Within HSE06 with spin-orbit coupling, Ag1 Bi1 Sr1 (space group No. 194) is found to have a distance between the Fermi level and the nearest Weyl or Dirac point by HSE06 of 0.10 eV, a separation of the Weyl points nearest the Fermi level by HSE06 of 0.00 Å⁻¹, a least gap on a sphere around the nearest Weyl or Dirac point by HSE06 of 0.196 eV and a log10 of the conduction electrons per cm³ at 300 K by HSE06 of 18.6.